* Bi2 Ti1 [No. 70]: r2SCAN meta-GGA heat of formation -0.2 eV per atom
* Nb5Ge4 [Pnma]: r2SCAN meta-GGA magnetic moment per atom 0.0 μB per atom
* Cu12 Ir1 Mg8 Rh3 [No. 166]: r2SCAN meta-GGA elastic shear modulus 49 GPa, E-modulus 129 GPa
* germanium(II) telluride (GeTe) [No. 198]: r2SCAN meta-GGA ρ 5.84 g/cm^3, signed distance to the hull of all other phases (positive above) 56 meV per atom, cohesive energy Ec 3.08 eV per atom [lab value: GeTe (R3m): density 6.2 g/cm³, cohesive energy 589 kJ/mol (heats of formation)]